Calculated properties

Sr2Ir3PtGa4 [P-4m2], Li substituting for Ga (site 1 of 3), 1 in 16 by PBEsol => substitution energy E$_{sub}$ 1.1 eV
RbInBiH [R3m, #160], tellurium substituting for bismuth (TeBi), site fraction 1/8 by HSE06 (remark: doubtful: it includes the strain energy of another functional's geometry) => substitution energy E$_{sub}$ -0.3 eV
La$_{5}$Ni$_{2}$Al [Fmmm, #69], copper substituting for nickel (CuNi), site fraction 1/8 by SevenNet-l3i5 (machine-learned potential) => substitution energy E$_{sub}$ 0.2 eV
orthorhombic perovskite ZnGeO$_{3}$, tellurium substituting for zinc (TeZn), site fraction 1/8 by r²SCAN => substitution energy E$_{sub}$ 5.5 eV
La2C2N4O [C2/c], P substituting for O, 1 in 6 by PBEsol => substitution energy E$_{sub}$ 7.2 eV
RhPt$_{3}$Al$_{4}$ [R3, #146], iridium substituting for platinum (IrPt), site fraction 1/12 by MACE-MPA-0 (machine-learned potential) => substitution energy E$_{sub}$ 0.6 eV
double perovskite Sr$_{2}$AlNbO$_{6}$, bismuth substituting for niobium (BiNb), site fraction 1/4 by r²SCAN => substitution energy E$_{sub}$ 8.3 eV
Sc$_{3}$PdAg$_{3}$O$_{8}$ [C2/m, #12], cadmium substituting for silver (CdAg) (site 2 of 2), site fraction 1/6 by HSE06 (remark: doubtful: the cells may differ in a second way, such as a distortion that only some of them made, so their differences needn't come from the stated change) => substitution energy E$_{sub}$ -0.3 eV
TaW3 [P4/mmm], Mo substituting for W (next to 8 W), 1 in 24 by r²SCAN => substitution energy E$_{sub}$ 0.0 eV
defect chalcopyrite MnGa$_{2}$Se$_{4}$, silver substituting for manganese (AgMn), site fraction 1/5 by PBEsol => substitution energy E$_{sub}$ 0.7 eV
RhBO$_{3}$ [R$\bar{3}$c, #167], platinum substituting for rhodium (PtRh), site fraction 1/8 by PET-OMat-S (machine-learned potential) => substitution energy E$_{sub}$ 1.6 eV
Hg3Zn2Se5 [Cm], Bi substituting for Hg (site 2 of 3), 1 in 9 by HSE06 (remark: doubtful: it includes the strain energy of another functional's geometry) => substitution energy E$_{sub}$ 1.6 eV
Y4SbBi3 [P2/c], Se substituting for Bi (site 3 of 3), 1 in 12 by MS0 (remark: doubtful: it includes the strain energy of another functional's geometry) => substitution energy E$_{sub}$ -1.7 eV
SnTiNb$_{2}$S$_{8}$ [C2, #5], silver substituting for tin (AgSn), site fraction 1/4 by rVV10 => substitution energy E$_{sub}$ 0.9 eV
Nb$_{2}$AlC MAX phase, palladium substituting for aluminum (PdAl), site fraction 1/8 by r²SCAN (remark: doubtful) => substitution energy E$_{sub}$ 0.9 eV
LaAgZn2 [Fm-3m], Al substituting for Zn, 1 in 16 by PET-OMAD-S (machine-learned potential) => substitution energy E$_{sub}$ -0.1 eV